First-principles data

Mo₂TcB₂ (P4/mbm) (compare: mixture) was studied in BEEF-vdW against the same mixture, where its reaction energy for formation from competing phases with the BEEF-vdW functional equals 45 meV/atom. YTh₂S (R3m) was studied in r²SCAN, where its theoretical band gap Eg equals 0.00 eV.